{"compound": "ZrP2O6H2", "space_group": "P-3m1, trigonal", "system": "-1.6% equibiaxial strain in (0001)", "method": "r2SCAN+D3(BJ)", "direction-averaged hole mass mh (harmonic mean) [m_0]": 1.809, "strain energy [meV/atom]": 4.666, "average in-plane stress (σxx + σyy)/2 (tensile > 0) [GPa]": -3.517}
{"compound": "Mg3HgZnSe5", "space_group": "R3m", "method": "r2SCAN", "direction-averaged hole mass mh (harmonic mean) [m_0]": 0.366}